At the PBEsol level, cubic PbZrO3 (space group Pm-3m) shows a Poisson's ratio (Hill average) of 0.288, a longitudinal speed of sound in a polycrystal of 5.961 km/s, a transverse speed of sound in a polycrystal of 3.253 km/s and an elastic Debye temperature of 445.4 K.